First-principles data

Calculations on Zr4Ir [I4/m] with DFT (r2SCAN) yield a n(Zr 4d) per atom summed over filled states of 3.1, a normalized first moment of the occupied Zr 4d projected density of states about EF of -1.71 eV, a n(Ir 5d) per atom summed over filled states of 8.0 and a normalized first moment of the occupied Ir 5d projected density of states about EF of -3.33 eV.
Calculations on Li(O2)4 [R-3m] with DFT (r2SCAN) yield a magnetization M of 0.33 μB/atom.